crystal; system; theory; remark; net areal density of Pt atoms added per cycle at 300 °C [atoms/nm²]; net areal density of Si atoms added per cycle at 300 °C [atoms/nm²]
thermal ALD recipe for PtSi (pulse order: PtCl₂(CO)₂, SiH₃N(CH₃)₂) on PtSi(011) with Si surface termination (b < a < c cell); doses: 10 Pa for 2 s then 100 Pa for 10 s, with 5 s purges; a mean-field microkinetic model on r²SCAN+rVV10//rev-vdW-DF2 (worse than guessing on published processes); "this model missed its lab check; growth from the precursor alone may be false; the model has no sink for the precursor's carbon, so any that stays limits growth; some by-products' volatility is assumed; saturation is unsure, as dense layers rebuild the surface; self-limited growth, with solid SiC favoured"; 3.0; 3.0